* In<sub>3</sub>AlAs<sub>3</sub>Sb (R3m): PET-OMat-S (machine-learned potential) cell volume per atom 29.7 Å³/atom